We ran r2SCAN on Pd replacing Mg in cubic MgZn7Se8 (F-43m, #216) (ordered phase of the alloy) (remark: this charge state isn't settled) and found that its minimum Pd–Se interatomic distance in charge state +1 is 2.50 Å and its Pd dopant offset from the lattice site at q = +1 is 0.04 Å. When Pd on Zn's site in MgZnSe2 (P-4m2) (an ordered alloy) is calculated with r²SCAN+rVV10, the minimum Pd–Se interatomic distance in charge state -2 is 2.45 Å and the Pd dopant offset from the lattice site at q = -2 is 1.03 Å.